At the MACE-MPA-0 (machine-learned potential) level, monoclinic Ag2SiTe3 in Cc shows a ΔHf of -0.10 eV atom⁻¹.

According to HISS, a (010) slab of magnesium cadmium zinc telluride (MgCdZnTe3) (with a thickness of about 9 Å, orientation given in the ordered crystal's own axes) has an E_vac − E_CBM of 3.09 eV.

According to DFT-PBEsol, the (10-10) surface of trigonal scandium silver indium oxide (ScAg2InO4) in P-3m1 (8.4 Å thick film) has an E_vac − E_CBM of 4.63 eV.

At the DFT-PBEsol level, tetragonal intermetallic CrRh4CuGa2 in P4/mmm shows a near-Fermi-level density of states (DOS, window half-width ≈ 0.4 eV) of 0.678 states/eV per atom and a largest atomic spin magnetic moment of 2.337 μB.

At the DFT (LDA) level, a neutral Ta-on-Nb antisite in TaNb2WS8 in Imm2 (24-atom cell) (remark: doubtful: the cells may differ in a second way, such as a distortion that only some of them made, so their differences needn't come from the stated change) shows a near-Fermi-level density of states (DOS, window half-width ≈ 0.4 eV) of 0.554 states/eV per atom.

At the DFT-r2SCAN level, a V_Sb^{0} center (site 1 of 2) in tetragonal zirconium palladium antimonide (Zr3Pd4Sb4) in I-42m (33-atom supercell) (remark: doubtful: the moment doesn't fit the electron count, so bands are partly filled on this k-mesh) shows a net magnetic moment of the simulation cell (spin only) of 0.801 μB and a largest atomic spin magnetic moment of 0.149 μB.

According to DFT-HSE06, monoclinic MgAgInSeS2 in Cm has a computed bandgap energy of 1.62 eV.

According to DFT-r2SCAN, the (11-20) surface of LiRaFeF6 in P312 (5.3 Å film) has a γ_surf of 0.42 J/m^2.

According to LAK, a Ge_Sc center (site 1 of 3) in trigonal ordered Sc0.5In0.5N in P3m1 (substituted fraction x = 1/9) (remark: doubtful) has a net magnetic moment of the simulation cell (spin only) of 0.125 μB and a largest atomic spin magnetic moment of 0.033 μB.

According to DFT-PBEsol, an As_Cl^{0} center (site 3 of 3) in monoclinic Zn3AsCl3 in Pm (28-atom supercell) (remark: doubtful: the moment doesn't fit the electron count, so bands are partly filled on this k-mesh) has a net magnetic moment of the simulation cell (spin only) of 1.63 μB and a largest atomic spin magnetic moment of 0.465 μB.

At the DFT-r2SCAN level, the (0 0 1) surface of monoclinic chromium silver sulfide (Cr2AgS4) in C2/m (10.5 Å thick film) (remark: doubtful: it includes the strain energy of another functional's geometry) shows a γ_surf of 1.38 J/m^2.

At the r2SCAN+D4 level, a Sb_S center (6-fold site) in monoclinic cesium silver sulfide (CsAgS3) in C2/c (substituted fraction x = 1/24) shows a computed maximum gap around the Fermi energy of 0.743 eV and a computed HOMO-LUMO gap of 0.743 eV.